Computed values

We ran DFT (PBEsol) on ZrTi3Nb2N6 (P4/mmm) (+3% uniaxial strain along [100]) and found that its DOS near E_F (about ±0.4 eV) is 0.443 states/eV per atom, its elastic strain energy is 10.82 meV/atom and its applied uniaxial stress (σ > 0 for tension) is 11.43 GPa.
When Ti6CN5 (C2/m) (+1% biaxial strain parallel to (100)) is calculated with DFT (PBEsol), the DOS near E_F (about ±0.4 eV) is 0.364 states/eV per atom, the elastic strain energy is 3.364 meV/atom and the mean in-plane normal stress in the tension-positive convention is 5.692 GPa.
When HfZrTiN3 (P3m1) (+1.6% biaxial strain in the (0001) plane) is calculated with WC, the DOS near E_F (about ±0.4 eV) is 0.362 states/eV per atom.
We ran DFT (PBE) on TaVSi4 (P2) and found that its DOS near E_F (about ±0.4 eV) is 0.377 states/eV per atom.
We ran DFT (PBE) on Ni8In3Bi (P-6m2) and found that its DOS near E_F (about ±0.4 eV) is 0.750 states/eV per atom.
When LiV2O4 spinel (+1.5% biaxial strain parallel to (001)) is calculated with DFT (LDA), the DOS near E_F (about ±0.4 eV) is 0.739 states/eV per atom, the spin polarization ratio near the Fermi energy is 52.57 % and the largest local spin magnetic moment μ_spin is 0.885 Bohr magnetons.
When NbVO4 (Pmn21) is calculated with r2SCAN+rVV10, the DOS near E_F (about ±0.4 eV) is 0.365 states/eV per atom, the spin polarization ratio near the Fermi energy is 80.81 % and the largest local spin magnetic moment μ_spin is 1.747 Bohr magnetons.
We ran GFN1-xTB (tight binding) on TaWMo2S8 (Pmm2) ([100] axis strained uniaxially by +3.6%) and found that its DOS near E_F (about ±0.4 eV) is 0.279 states/eV per atom, its elastic strain energy is 9.541 meV/atom and its applied uniaxial stress (σ > 0 for tension) is 4.644 GPa.
We ran DFT (LDA) on Ga2BiI (P3m1) and found that its DOS near E_F (about ±0.4 eV) is 0.336 states/eV per atom.
When Si5GeP8 (Pm) is calculated with DFT (PBEsol), the DOS near E_F (about ±0.4 eV) is 0.140 states/eV per atom.
We ran DFT (PBEsol) on VPt6Si6 (P6/mmm) (P = 10 GPa) and found that its DOS near E_F (about ±0.4 eV) is 0.457 states/eV per atom, its spin polarization ratio near the Fermi energy is 13.09 % and its largest local spin magnetic moment μ_spin is 1.877 Bohr magnetons.
When CoNi3Si8 (Pmmm) (+2% biaxial strain parallel to (001)) is calculated with vdW-DF2, the DOS near E_F (about ±0.4 eV) is 0.235 states/eV per atom.
We ran DFT (PBE) on MgCr6Al2GaAs3 (P-6m2) (-0.5% biaxial strain parallel to (0001)) and found that its DOS near E_F (about ±0.4 eV) is 0.705 states/eV per atom, its elastic strain energy is 0.848 meV/atom and its mean in-plane normal stress in the tension-positive convention is -1.843 GPa.
We ran MS2 on Cu2Ga2HfSnO8 (Imm2) (at the lattice parameters of Cu2In2HfSnO8) and found that its DOS near E_F (about ±0.4 eV) is 0.235 states/eV per atom, its spin polarization ratio near the Fermi energy is -64.61 % and its largest local spin magnetic moment μ_spin is 0.318 Bohr magnetons.
We ran r2SCAN+D3(BJ)-ATM on Nb4CN3 (P-3m1) and found that its DOS near E_F (about ±0.4 eV) is 0.377 states/eV per atom and its energy relative to the P-6m2 ordering is -65.40 meV/atom.
When Hf3Zr4N7 (C2/m) is calculated with DFT (PBE), the DOS near E_F (about ±0.4 eV) is 0.324 states/eV per atom.
We ran DFT (PBE) on RuNbO4 (P21/c) and found that its DOS near E_F (about ±0.4 eV) is 0.290 states/eV per atom and its relative energy E_rel (reference: Cmmm structure) is -50.46 meV/atom.
We ran AM05 on Mn3Co2Ni7 (P2/m) and found that its DOS near E_F (about ±0.4 eV) is 1.345 states/eV per atom, its spin polarization ratio near the Fermi energy is 17.60 % and its largest local spin magnetic moment μ_spin is 2.800 Bohr magnetons.
When ZrOs2 (P63/mmc) (-1.2% biaxial strain in the (0001) plane) is calculated with DFT (PBEsol), the DOS near E_F (about ±0.4 eV) is 0.852 states/eV per atom, the elastic strain energy is 7.581 meV/atom and the mean in-plane normal stress in the tension-positive convention is -6.240 GPa.
When HfNiSi2 (Pmm2) is calculated with DFT (PBEsol), the DOS near E_F (about ±0.4 eV) is 0.408 states/eV per atom.
When WMo2N3 (P-3m1) ([1-100] axis strained uniaxially by -3%) is calculated with AM05, the DOS near E_F (about ±0.4 eV) is 0.457 states/eV per atom.
We ran DFT (LDA) on IrNiSi4 (C2/m) and found that its DOS near E_F (about ±0.4 eV) is 0.206 states/eV per atom.
When MoCrB4 (P6/mmm) ([1-100] axis strained uniaxially by +2.25%) is calculated with DFT (PBE), the DOS near E_F (about ±0.4 eV) is 0.454 states/eV per atom, the largest local spin magnetic moment μ_spin is 1.935 Bohr magnetons, the elastic strain energy is 6.612 meV/atom and the applied uniaxial stress (σ > 0 for tension) is 11.23 GPa.
We ran DFT (r2SCAN) on Fe7Co6Ni (P2/m) (+1% equibiaxial strain in (001), other strain components zero) and found that its DOS near E_F (about ±0.4 eV) is 0.516 states/eV per atom, its spin polarization ratio near the Fermi energy is -48.04 % and its largest local spin magnetic moment μ_spin is 3.134 Bohr magnetons.